{"formula": "Na4MgWO6", "sg": "C2", "xc": "r2SCAN+rVV10", "density ρ [g cm⁻³]": 4.94, "decomposition energy (negative if stable) [meV/atom]": 12, "energy of cohesion [eV atom⁻¹]": 4.98}
{"formula": "ScMo(BO3)2", "sg": "No. 148", "xc": "DFT (r2SCAN)", "density ρ [g cm⁻³]": 4.28, "energy of cohesion [eV atom⁻¹]": 6.62}
{"formula": "BaMnCuAsTe", "sg": "No. 129", "xc": "DFT (r2SCAN)", "density ρ [g cm⁻³]": 6.18, "decomposition energy (negative if stable) [meV/atom]": 127, "energy of cohesion [eV atom⁻¹]": 3.76}
{"formula": "Sc6MnNi", "sg": "Imm2", "case": "no spin", "xc": "DFT (r2SCAN)", "density ρ [g cm⁻³]": 4.03, "energy of cohesion [eV atom⁻¹]": 3.97, "total density of states (TDOS) at EF [per eV per atom]": 1.085}